When La3YV4O16 (C222) (at 600 K) is calculated with r²SCAN, the lattice thermal conductivity along the a axis within a single 100 nm grain is 2.9 W/m·K, the b-axis lattice thermal conductivity of a single 100 nm grain is 2.3 W/m·K and the lattice thermal conductivity κL of an individual 100 nm crystallite along the c axis is 2.2 W/m·K.
We ran r2SCAN+U on Cu2Mn3O8 (C2/m) (at 600 K) and found that its frequency at 50% cumulative lattice thermal conductivity for 100 nm grains is 96 1/cm and its frequency at 90% cumulative lattice thermal conductivity for 100 nm grains is 311 1/cm.